Calculated properties

According to HSE06 hybrid DFT, the In–Zr complex (InHf–ZrHf) in monoclinic hafnium oxide (space group P21/c) (remark: the host may rearrange around In_Hf(+1)) has an E_b (In_{Hf}⁺ + Zr_{Hf}⁰ → (In_{Hf}–Zr_{Hf})⁺, energy released on pairing) of -0.03 eV.